{"formula": "monoclinic HfO2", "sg": "P21/c", "case": "Sc on Hf's site next to Sc on Hf's site, charge -1, spin 1/2, about C1 symmetry, nucleus: O with 3 Hf at 2.04 to 2.18 Å, 2.71 Å from the atom with the most spin", "xc": "r²SCAN on HSE06 geometries", "remark": "this charge is never the stable one; in a test radical the isotropic part was over 25% off the all-electron value", "isotropic ¹⁷O hyperfine coupling a [MHz]": -13.6, "axial ¹⁷O hyperfine coupling b (A∥ = a + 2b) [MHz]": -10.7}